Mg4MnO5 (I4/mmm) (+2% biaxial strain in the (001) plane) was studied in PBE, where its density of states within about 0.2 eV of the Fermi level equals 0.036 states/eV per atom, its spin polarisation near the Fermi level equals 25.51 % and its largest spin moment on one atom equals 4.761 μB.
CsCl-type RuSi (Pm-3m) was studied in MACE-MPA-0 (machine-learned potential), where its volume equals 12.6 Å³ per atom.